r2SCAN+rVV10//rev-vdW-DF2 gives the reaction Al(CH3CH(CH2)CH3)3Cl* + Ni(tmeda)Cl* → Ni(CH3CH(CH2)CH3)(tmeda)Cl* + Al(CH3CH(CH2)CH3)2Cl* on Al-terminated Ni2Al3(10-11) (tmeda: tetramethylethylenediamine) (remark: this method puts whole depositions too far uphill; may include the slab's own magnetism) a reaction energy (each species adsorbed separately) of 2.56 eV. r2SCAN meta-GGA predicts that an extra Ir atom in organosilicate glass (SiCOH) with CH2 as a quarter of its bridges (charge: 0, configurational average over supercells) (remark: the glass is a bond-switching model; a saddle is unconfirmed) has a Bader charge of Ir (at the transition state of migration) of -0.45 e, a net spin moment (at the transition state of migration) of 1 μB, a distance from Ir to its nearest atom (at the transition state of migration) of 2.07 Å and a strain energy of the glass (at the transition state of migration) of 3.36 eV. r2SCAN+rVV10 gives hydroxylated monoclinic ZrO2(001) with a bridging OH coverage of 7.5 per nm², in which 7.5 OH per nm² have been replaced by F (1.07 nm² surface cell) a highest occupied level of the slab's upper half (relative to vacuum) of -8.00 eV and a lowest unoccupied level of the slab's upper half (relative to vacuum) of -3.56 eV. HSE06 hybrid DFT gives the oxygen vacancy neighboring an aluminum atom occupying a gallium lattice site in beta-gallium oxide (CN(O site) = 3 Ga at 1.91 Å on average, CN(Ga site) = 6 O at 2.00 Å on average, total moment 1 μ_B in the +1 charge state and 0 μ_B in the 0 charge state, using the metastable structure of the 0 charge state) (remark: one charge is never the lowest (negative U); the pair isn't bound at some charges; the host also self-traps holes; such values missed their lab check) an emission width at 0 K (hole capture at charge 0) of 0.52 eV. TASK on r2SCAN geometries predicts that anatase TiO2 (I41/amd) with Ge on 3.12% of the Ti sites (9.1×10²⁰ cm⁻³) (periodic array of neutral dopants, at the undoped r2SCAN lattice, no spin-orbit coupling) (remark: not checked against measurements) has a dopant scattering potential for electrons (rms matrix element times cell volume, between states 0.66 Å⁻¹ apart and 0.12 eV from the band edge) of 46 eV Å³. rev-vdW-DF2 predicts that an ordered monolayer of the sulfonic acid C18H38O3S (R-SO3H → RSO3* + H*, R = octadecyl, H* on a surface anion) on uncoated AlN(10-10) substrate (Γ = 4.32 molecules nm⁻², 2/cell) (remark: not checked against measurements) has a reaction energy per molecule (from the uncoated surface and the gas, negative if favourable) of -5.77 eV and a reaction energy per area (from the uncoated surface and the gas, negative if favourable) of -24.9 eV/nm². RPBE on r2SCAN geometries gives aluminum diffusion via vacancies in zirconium disilicide (Cmcm) (substitutional on the Si site, bound to V_Si, lattice parameters c < a < b) (remark: not checked against measurements; activation energies built on it missed their lab check) a migration barrier (along [001]) of 1.15 eV, a upper bound on the migration barrier (within the (010) plane) of 1.16 eV, a upper bound on the migration barrier (in all three dimensions) of 1.94 eV and a top of the highest hop in which the guest moves (above the lowest guest-vacancy pair) of 0.86 eV. r2SCAN+rVV10 on rescaled r2SCAN geometries gives one S atom captured by the Au monovacancy in purple plague (Fm-3m) (S coordinated by 8 Al, vacancy formation energy included, S referenced to S2 gas and removed Au to elemental Au) (remark: not checked against measurements) a solution energy (without zero-point energy) of 0.55 eV and a solution energy (with zero-point energy from r2SCAN) of 0.54 eV. LAK ΔSCF on r2SCAN geometries predicts that a Ga atom (neighbours O at 1.83, 1.89, 1.90 and 1.91 Å; H at 1.74 Å; nearest metal In at 2.90 Å; 1.74 Å from the defect) at interstitial H (charge -1; as H on metal; nearest metals Ga at 1.7 Å, In at 1.9 Å, In at 2.4 Å, Ga at 2.9 Å and Ga at 3.4 Å) in a-In-Ga-O (cation ratio In:Ga = 1:2) (remark: not checked against measurements; a learned potential made the glass; usually not the lowest form at this charge; without the cell's charged background, about 0.2 eV higher per unit of positive charge) has a core-level Ga 2p binding-energy shift (relative to its element's mean in the defect-free film) of -0.44 eV. r2SCAN+rVV10 predicts that a single Mg adatom on Ni(100) (remark: this method missed its lab check on barriers) has a hopping diffusion barrier in the easiest direction of 0.355 eV. rev-vdW-DF2 predicts that the band of the Si-O stretch of OH bonded to Si (mixed with the motion of the slab's own bonds; the lower in wavenumber of 2 such; one mode per cell) at the reacting site after the step O-SiMe3* + AlMe2(OiPr) → O-AlMe(OiPr)* + SiMe4 (earlier: SiMe3(NMe2) binds at O-H and loses NMe2 as HNMe2) on low-cristobalite SiO2(101) (single-silanol coverage: 4.9 nm⁻²) (cell area 1.6 nm²) (remark: not checked against measurements; the product may have lower forms) has an infrared intensity (per cell, field normal to the surface) of 50 km/mol. DFT-LDA gives 4L GaS (AbbA/BaaB/AbbA/BaaB) (registry given bottom first, anions in caps) (remark: not checked against measurements) a spacing between the facing atomic planes of layers 1 and 2 (from the bottom) of 3.053 Å, a spacing between the facing atomic planes of layers 2 and 3 (from the bottom) of 3.050 Å and a spacing between the facing atomic planes of layers 3 and 4 (from the bottom) of 3.053 Å. r2SCAN meta-GGA predicts that zirconium trialuminide (I4/mmm) (D0₂₃ type, tensile loading in the [001] direction under uniaxial stress) (remark: past the first instability in r2SCAN) has a distance between the Al-Al neighbours that the load stretches most (at 15% tensile strain) of 3.273 Å, a distance between the Al-Al neighbours that the load stretches most (at 17.5% tensile strain) of 3.355 Å, a distance between the Al-Al neighbours that the load stretches most (at 20% tensile strain) of 3.445 Å and a distance between the Al-Al neighbours that the load stretches most (at 22.5% tensile strain) of 3.631 Å. r2SCAN meta-GGA gives Ni substituting for Cu at the coincidence interface of Al-terminated θ-CuAl2(001) with Ta-terminated WC-type TaN(0001) (most open Cu site substituted (one solute per 1.08 nm²), 3:15 commensurate cells, misorientation 15°, TaN strains 0.1% and -3.7%) (remark: not checked against measurements; an idealized interface, with no sites tried inside the TaN) a segregation energy from a substitutional site in bulk CuAl2 (negative if bound) of 0.21 eV. r2SCAN molecular dynamics gives the recoil ejection of Si(NH2) from the surface of rearranged a-Si3N4 slab with NH2 and NH species (centre-of-mass kick of 15.18 eV on Si(NH2) along the outward normal, anchored by 3 Si-N bonds, Si 2.25 Å under the highest atom, 1.16 nm² cell, 0 K, one trajectory, fragment defined as the kicked atoms plus attached ligands, excluding any that came off) (remark: a learned potential made the glass) a greatest force pulling the departing fragment back of 9.87 eV/Å and a rise of the departing fragment at the greatest force of 0.98 Å. rev-vdW-DF2 predicts that the band of the Ge-Si stretch of Si bonded to three C and Ge (mixed with the skeletal bend at Si bonded to three C and Ge; one mode per cell) at the reacting site after the step Ge-H* + SiMe3(NMe2) → Ge-SiMe3* + HNMe2 on Ge(111), with one H on each top Ge atom (1.2 nm² cell) (remark: not checked against measurements; the product may have lower forms) has an infrared intensity (per cell, field normal to the surface) of 4.0 km/mol.